When BaGd2S4 in Pnma (at 600 K) is calculated with r2SCAN+rVV10, the third-order force as a percentage of the second-order force for classical thermal displacements is 25, the four-phonon share of heat-carrying phonon scattering in per cent is 8 and the off-diagonal contribution to lattice thermal conductivity in percent is 13.
When Li2Cu2TeO6 in C2/m, no. 12 (T = 300 K) is calculated with DFT-r2SCAN, the median group velocity of heat-carrying phonons along the direction of highest thermal conductivity is 3.2 km s⁻¹ and the median relaxation time of heat-carrying phonons along the highest-κ direction is 8.8 ps.
We ran DFT-r2SCAN on ZnBe2Te3 in Cc, no. 9 and found that its ε∞ is 7.22, its ionic contribution to the dielectric constant is 1.85, its refr. index is 2.69, its birefringence is 0.018, its optical reflectivity at photon energies below Eg is 0.209 and its αe is 23.7 Å³ per formula unit.
When BaNiZn2 in Cmcm, no. 63 is calculated with DFT-r2SCAN, the superconducting energy gap is 0.081 meV, the London magnetic penetration depth is 58 nm, the coherence length is 890 nm, the phonon-enhanced Sommerfeld coefficient is 7.7 mJ/(K² mol of formula units), the DOS at EF summed over both spin channels is 0.55 per eV per atom and the ωp is 4.1 eV.